Calculated properties

Q: What does r2SCAN+rVV10 give for monoclinic Tc₃CsSe₄Br₂ (P2₁/c)?
A: The electron density of states mass is 2.7 m_e, the effective density of conduction states at 300 K is 1.1e+20 per cm³, the distance to the next conduction band is 0.00 eV, the hole mass is 1.8 m_e, the hole density of states mass is 2.4 m_e and the effective density of valence states at 300 K is 9.6e+19 per cm³.

Task: estimate the r2SCAN+rVV10 result for monoclinic LaTl₅Se₄ (C2/m).
Answer: electron density of states mass 0.90 m_e, effective density of conduction states at 300 K 2.1e+19 per cm³, distance to the next conduction band 0.86 eV, hole mass 0.35 m_e, hole density of states mass 0.46 m_e and effective density of valence states at 300 K 7.8e+18 per cm³

Task: estimate the r2SCAN+rVV10 result for rhombohedral Na₂TeBr₆ (R-3).
Answer: electron density of states mass 4.8 m_e, effective density of conduction states at 300 K 2.7e+20 per cm³, distance to the next conduction band 0.06 eV, hole mass 7.2 m_e, hole density of states mass 12 m_e and effective density of valence states at 300 K 1e+21 per cm³

Task: estimate the r2SCAN+rVV10 result for Y4Te2SeS4 (C2/m).
Answer: electron density of states mass 1.3 m_e, effective density of conduction states at 300 K 3.8e+19 per cm³, distance to the next conduction band 0.54 eV, hole mass 0.84 m_e, hole density of states mass 1.4 m_e and effective density of valence states at 300 K 4.1e+19 per cm³

Q: What does r2SCAN meta-GGA give for monoclinic Cr₂Ag₂SiS₆ (C2/m)?
A: The electron density of states mass is 3.4 m_e, the effective density of conduction states at 300 K is 1.6e+20 per cm³, the distance to the next conduction band of its spin is 0.06 eV, the hole mass is 1.3 m_e, the hole density of states mass is 2.3 m_e and the effective density of valence states at 300 K is 8.9e+19 per cm³.

Task: estimate the r2SCAN meta-GGA result for monoclinic Sc₃Cu₂KSe₆ (C2/m).
Answer: electron density of states mass 2.3 m_e, effective density of conduction states at 300 K 8.9e+19 per cm³, distance to the next conduction band 0.41 eV, hole mass 0.48 m_e, hole density of states mass 0.67 m_e and effective density of valence states at 300 K 1.4e+19 per cm³

Task: estimate the r2SCAN+rVV10 result for C5H6O2S3Se (P21/c).
Answer: electron density of states mass 3.7 m_e, effective density of conduction states at 300 K 1.8e+20 per cm³, distance to the next conduction band 0.03 eV, hole mass 24 m_e, hole density of states mass 18 m_e and effective density of valence states at 300 K 1.9e+21 per cm³

Task: estimate the r2SCAN+rVV10 result for monoclinic lead tetrachloride (C2/c).
Answer: electron density of states mass 0.92 m_e, effective density of conduction states at 300 K 2.2e+19 per cm³, distance to the next conduction band 0.37 eV, hole mass 3.1 m_e, hole density of states mass 7.0 m_e and effective density of valence states at 300 K 4.7e+20 per cm³

Q: What does r2SCAN+U+rVV10 give for rhombohedral cesium manganese chloride (R-3m)?
A: The electron density of states mass is 5.6 m_e, the effective density of conduction states at 300 K is 3.3e+20 per cm³, the distance to the next conduction band of its spin is 0.02 eV, the hole mass is 8.5 m_e, the hole density of states mass is 12 m_e and the effective density of valence states at 300 K is 1e+21 per cm³.

Q: What does r2SCAN+U give for trigonal CrCoCuF₆ (P-31c)?
A: The electron density of states mass is 11 m_e, the effective density of conduction states at 300 K is 8.6e+20 per cm³, the distance to the next conduction band of its spin is 0.00 eV, the distance to the conduction bottom of the other spin is 0.18 eV, the hole mass is 13 m_e and the hole density of states mass is 18 m_e.

Q: What does r2SCAN meta-GGA give for monoclinic Au₂B₂SeS₃ (C2)?
A: The electron density of states mass is 0.29 m_e, the effective density of conduction states at 300 K is 4e+18 per cm³, the distance to the next conduction band is 0.24 eV, the hole mass is 0.68 m_e, the hole density of states mass is 1.1 m_e and the effective density of valence states at 300 K is 3e+19 per cm³.

Task: estimate the r2SCAN+rVV10 result for trigonal Cu₂NaCs₃Cl₆ (P-3m1).
Answer: electron density of states mass 0.60 m_e, effective density of conduction states at 300 K 1.2e+19 per cm³, distance to the next conduction band 1.60 eV, hole mass 9.1 m_e, hole density of states mass 22 m_e and effective density of valence states at 300 K 2.6e+21 per cm³

Task: estimate the r2SCAN meta-GGA result for tetragonal CrBa₂O₅ (I4mm).
Answer: electron density of states mass 2.8 m_e, effective density of conduction states at 300 K 1.2e+20 per cm³, distance to the next conduction band 0.85 eV, hole mass 6.3 m_e, hole density of states mass 6.0 m_e and effective density of valence states at 300 K 3.7e+20 per cm³

Q: What does r2SCAN+U give for monoclinic BaMnPO₄F₂ (P2₁/c)?
A: The electron density of states mass is 15 m_e, the effective density of conduction states at 300 K is 1.5e+21 per cm³, the distance to the next conduction band of its spin is 0.00 eV, the hole mass is 6.0 m_e, the hole density of states mass is 9.9 m_e and the effective density of valence states at 300 K is 7.9e+20 per cm³.

Task: estimate the r2SCAN meta-GGA result for monoclinic Sn₃In₂S₇ (P2₁/m).
Answer: electron density of states mass 1.5 m_e, effective density of conduction states at 300 K 4.4e+19 per cm³, distance to the next conduction band 0.00 eV, hole mass 0.94 m_e, hole density of states mass 1.4 m_e and effective density of valence states at 300 K 4.1e+19 per cm³

Q: What does r2SCAN+rVV10 give for monoclinic C₁₅H₁₈O₇ (P2₁)?
A: The electron density of states mass is 13 m_e, the effective density of conduction states at 300 K is 1.2e+21 per cm³, the distance to the next conduction band is 0.00 eV, the hole mass is 49 m_e, the hole density of states mass is 22 m_e and the effective density of valence states at 300 K is 2.6e+21 per cm³.

Q: What does r2SCAN meta-GGA give for monoclinic Pd₂RaS₄ (P2₁/m)?
A: The electron density of states mass is 1.4 m_e, the effective density of conduction states at 300 K is 4.3e+19 per cm³, the distance to the next conduction band is 0.65 eV, the hole mass is 2.2 m_e, the hole density of states mass is 3.8 m_e and the effective density of valence states at 300 K is 1.9e+20 per cm³.

Q: What does r2SCAN+U give for triclinic MgCrVP₂O₁₀H₂ (P-1)?
A: The electron density of states mass is 8.7 m_e, the effective density of conduction states at 300 K is 6.5e+20 per cm³, the distance to the next conduction band of its spin is 1.01 eV, the hole mass is 8.8 m_e, the hole density of states mass is 7.1 m_e and the effective density of valence states at 300 K is 4.8e+20 per cm³.

Task: estimate the r2SCAN meta-GGA result for orthorhombic silver niobate (Cmcm).
Answer: electron density of states mass 0.84 m_e, effective density of conduction states at 300 K 1.9e+19 per cm³, distance to the next conduction band 0.01 eV, hole mass 1.8 m_e, hole density of states mass 1.7 m_e and effective density of valence states at 300 K 5.5e+19 per cm³

Task: estimate the r2SCAN meta-GGA result for trigonal Np₂ZnBa₃O₉ (P-3m1).
Answer: electron density of states mass 4.7 m_e, effective density of conduction states at 300 K 2.5e+20 per cm³, distance to the next conduction band of its spin 0.07 eV, hole mass 5.5 m_e, hole density of states mass 6.5 m_e and effective density of valence states at 300 K 4.2e+20 per cm³

Task: estimate the r2SCAN+rVV10 result for triclinic C₁₂H₁₃B₂N (P-1).
Answer: electron density of states mass 6.9 m_e, effective density of conduction states at 300 K 4.5e+20 per cm³, distance to the next conduction band 0.02 eV, hole mass 4.3 m_e, hole density of states mass 5.7 m_e and effective density of valence states at 300 K 3.4e+20 per cm³

Q: What does r2SCAN meta-GGA give for orthorhombic Pt₂KRbO₄ (Amm2)?
A: The electron density of states mass is 16 m_e, the effective density of conduction states at 300 K is 1.7e+21 per cm³, the distance to the next conduction band of its spin is 0.01 eV, the hole mass is 1.3 m_e, the hole density of states mass is 8.9 m_e and the effective density of valence states at 300 K is 6.7e+20 per cm³.

Q: What does r2SCAN meta-GGA give for triclinic Tm₂Te₄SO₁₄ (P-1)?
A: The electron density of states mass is 4.3 m_e, the effective density of conduction states at 300 K is 2.2e+20 per cm³, the distance to the next conduction band is 0.14 eV, the hole mass is 5.8 m_e, the hole density of states mass is 6.3 m_e and the effective density of valence states at 300 K is 4e+20 per cm³.

Task: estimate the r2SCAN+U result for triclinic Ti₅Cr₅La₈Ca₂O₃₀ (P-1).
Answer: electron density of states mass 1.3 m_e, effective density of conduction states at 300 K 3.5e+19 per cm³, distance to the next conduction band of its spin 0.11 eV, distance to the conduction bottom of the other spin 0.31 eV, hole mass 6.0 m_e and hole density of states mass 5.0 m_e

Task: estimate the r2SCAN+rVV10 result for cubic K₃TeF (Pm-3m).
Answer: electron density of states mass 0.30 m_e, effective density of conduction states at 300 K 4e+18 per cm³, distance to the next conduction band 0.57 eV, hole mass 1.3 m_e, hole density of states mass 3.5 m_e and effective density of valence states at 300 K 1.6e+20 per cm³

Q: What does r2SCAN meta-GGA give for monoclinic FrAlF₄·2H₂O (C2/c)?
A: The electron density of states mass is 0.46 m_e, the effective density of conduction states at 300 K is 8e+18 per cm³, the distance to the next conduction band is 1.97 eV, the hole mass is 12 m_e, the hole density of states mass is 8.5 m_e and the effective density of valence states at 300 K is 6.3e+20 per cm³.

Q: What does r2SCAN+U give for tetragonal IrNiSbO₆ (P4₂nm)?
A: The electron density of states mass is 5.2 m_e, the effective density of conduction states at 300 K is 3e+20 per cm³, the distance to the next conduction band of its spin is 0.13 eV, the hole mass is 6.7 m_e, the hole density of states mass is 7.2 m_e and the effective density of valence states at 300 K is 4.9e+20 per cm³.

Q: What does r2SCAN meta-GGA give for Ba2SeO5 (I4mm)?
A: The electron density of states mass is 0.67 m_e, the effective density of conduction states at 300 K is 1.4e+19 per cm³, the distance to the next conduction band is 1.83 eV, the hole mass is 6.0 m_e, the hole density of states mass is 6.0 m_e and the effective density of valence states at 300 K is 3.7e+20 per cm³.

Q: What does r2SCAN meta-GGA give for rhombohedral K₂HF (R-3m)?
A: The electron density of states mass is 0.58 m_e, the effective density of conduction states at 300 K is 1.1e+19 per cm³, the distance to the next conduction band is 2.90 eV, the hole mass is 4.7 m_e, the hole density of states mass is 13 m_e and the effective density of valence states at 300 K is 1.1e+21 per cm³.

Task: estimate the r2SCAN meta-GGA result for tetragonal NbNa₂CsO₄ (I-42m).
Answer: electron density of states mass 0.63 m_e, effective density of conduction states at 300 K 1.3e+19 per cm³, distance to the next conduction band 1.47 eV, hole mass 3.1 m_e, hole density of states mass 10 m_e and effective density of valence states at 300 K 8.2e+20 per cm³

Q: What does r2SCAN+rVV10 give for monoclinic NbCs₂Cl₂F₄ (C2/m)?
A: The electron density of states mass is 8.0 m_e, the effective density of conduction states at 300 K is 5.6e+20 per cm³, the distance to the next conduction band of its spin is 0.50 eV, the distance to the conduction bottom of the other spin is 0.41 eV, the hole mass is 24 m_e and the hole density of states mass is 11 m_e.

Task: estimate the r2SCAN+U result for tetragonal Co₂Fr₃F₇ (I4/mmm).
Answer: electron density of states mass 45 m_e, effective density of conduction states at 300 K 7.5e+21 per cm³, distance to the next conduction band of its spin 0.00 eV, hole mass 16 m_e, hole density of states mass 14 m_e and effective density of valence states at 300 K 1.3e+21 per cm³